First-principles data

## TaWB3 in Cmcm
r2SCAN meta-GGA results
C_abs/V of a small sphere in water (400–700 nm): 14 μm²/μm³
C_abs/V of a small sphere in water (700–1350 nm): 2.8 μm²/μm³

## Ca3 In3 Rh1 Sn2 in P-62m
r2SCAN meta-GGA results
C_abs/V of a small sphere in water (400–700 nm): 17 μm²/μm³
C_abs/V of a small sphere in water (700–1350 nm): 5.1 μm²/μm³